First-principles data

Compound; Space group; System; Method; Remark; Result
Sr4SbBr5; C2/m; (0 1 0) slab, 9.2 Å thick; HISS; -; conduction band minimum below the vacuum level 2.4 eV
GaAlSe3; C2/m; two-dimensional crystal, 1L nanosheet; vdW-DF-C09; -; valence band maximum below the vacuum level 6.2 eV
Sn3Ge5Se5Te3; Pm; V_Sn (q = 0) (next to 2 Se and 1 Te), 32-atom supercell, elemental reference states; OFR2; doubtful: it includes the strain energy of another functional's geometry; defect formation energy 1.7 eV
Hf3Zr3CN5; P3m1; V_Hf (q = 0) (site 1 of 3), 36-atom host supercell; GGA-PBEsol; -; electronic density of states near the Fermi level (within about 0.4 eV) 0.246 states/eV per atom
Ta2V; P4/mmm; -; r²SCAN; -; "cell parameter a 3.202 angstrom; c 9.670 angstrom; mass per unit volume 13.83 g/cm^3; ⟨dNN⟩ 2.757 angstrom; mean interatomic distance between vanadium and its 8 nearest neighbouring atoms 2.742 angstrom"
SrRuCoO6; P312; neutral O interstitial, 27-atom cell; GGA-PBEsol; -; "net spin magnetic moment per cell 2.999 μB; largest local magnetic moment (spin contribution) 0.590 μB"
A15 Mo3Ge; Pm-3n; Ni_Ge, 25% Ni doping; r²SCAN; -; electronic density of states near the Fermi level (within about 0.4 eV) 0.558 states/eV per atom
TiTaAlN; P-6m2; -; MACE-MPA-0 (machine-learned potential); without LO-TO splitting; maximum zone-center phonon frequency (no LO-TO splitting) 505 1/cm
Na2SnBr4; Cmmm; Sn_i (q = 0), 28-atom supercell, elemental reference states; r²SCAN; -; defect formation energy 2.1 eV
In6GaAs2Sb5; R3m; -; PET-OMAD-S (machine-learned potential); -; "elastic tensor component C44 19.55 GPa; ν_VRH 0.297; Vickers hardness (empirical model) 3.205 GPa"
UCrC2; Pnma; Si_C (6-fold site), site fraction 1/16; PBEsol+SOC; doubtful: it includes the strain energy of another functional's geometry; ΔE_sub 2.2 eV
Cu2Al; -; film, in (001) orientation,, ca. 11 Å thick; HSE; doubtful; WF 4.4 eV
Nb3Ag2; I4/mmm; (1 1 0) slab, 4.7 Å thick; r2SCAN+D3(BJ); -; specific surface energy 2.1 J/m2
β-sodium azide; -; (11-20) slab, 10.9 Å thick; HSE; -; valence band maximum below the vacuum level 6.1 eV
Pd5Cu5B2; F-43m; neutral O interstitial, 24-atom cell; HSE; -; electronic density of states near the Fermi level (within about 0.4 eV) 0.239 states/eV per atom
WC-type zirconium monotelluride; -; Ag_Zr, site fraction 1/18; r2SCAN+SOC; -; electronic density of states near the Fermi level (within about 0.4 eV) 0.367 states/eV per atom
SrCuMnGe2; I-4m2; (1 0 0) slab, 6.3 Å thick; HSE; -; calculated band gap 0.0 eV
CuIn4AlSe8; P-42m; -; BEEF-vdW; -; "Hill-averaged shear modulus GH 16.26 GPa; VRH Young's modulus 40.59 GPa; elastic tensor component C11 40.79 GPa; elastic tensor component C12 20.54 GPa"
Nb2Si; I4/mcm; (101) surface, 3.9 Å film; LDA; doubtful: it includes the strain energy of another functional's geometry; specific surface energy 2.5 J/m2
Cr6Rh5Pt; Immm; (0 0 1) slab, 11.2 Å thick; GGA-PBEsol; doubtful: the cells may be in different spin or electronic states, so their differences needn't come from the stated change; net magnetization 0.3 μ_B/atom
Pd4AuIn; C2/m; -; PET-MAD-S 1.6 (machine-learned potential); without LO-TO splitting; maximum zone-center phonon frequency (no LO-TO splitting) 189 1/cm
Pb3Sn2Se2Te3; R3m; (11-20) surface, 8.8 Å film; vdW-DF-cx; doubtful: it includes the strain energy of another functional's geometry; specific surface energy 0.5 J/m2
MnPd6Bi; P4/mmm; Pt substituting for Pd (next to 2 Bi, 2 Mn and 8 Pd), 1 in 24; MACE-MPA-0 (machine-learned potential); -; ΔE_sub 0.0 eV
Ni4Si; I4/m; (1 1 0) slab, 7.7 Å thick; GGA-PBEsol; -; WF 4.6 eV
Ta2BSe2; -; two-dimensional crystal; TASK; -; electronic density of states near the Fermi level (within about 0.4 eV) 0.277 states/eV per atom
Hf3Zr3FeBi2; P-62m; -; LDA; -; electronic density of states near the Fermi level (within about 0.4 eV) 0.949 states/eV per atom
TiNb; I4/mmm; (1 1 0) slab, 8.2 Å thick; r2SCAN+SOC; -; electronic density of states near the Fermi level (within about 0.2 eV) 1.307 states/eV per atom
Be2HgZn3Te6; Cm; S substituting for Te (site 6 of 6), 1 in 18; r2SCAN+SOC; doubtful: it includes the strain energy of another functional's geometry; ΔE_sub -0.6 eV
ε-indium monoselenide; -; Cl_Se (site 1 of 2), site fraction 1/16; HSE; -; calculated energy separation between the highest filled and lowest empty states 0.000 eV
TaW3N4; P-6m2; (11-20) surface, 7.2 Å film; vdW-DF3-opt2; doubtful: it includes the strain energy of another functional's geometry; specific surface energy 2.4 J/m2
lanthanum disilicate; C2/m; -; r²SCAN; -; conduction-band effective mass 0.68 m₀
V7Ni; I4/mmm; Cu_Ni, site fraction 1/4; OFR2; -; electronic density of states near the Fermi level (within about 0.4 eV) 1.162 states/eV per atom